When Be4Si2O7(OH)2 (Cmc21) is calculated with MS2, the elastic tensor component C33 is 235 GPa, the elastic tensor component C44 is 94.9 GPa and the elastic tensor component C66 is 64.2 GPa.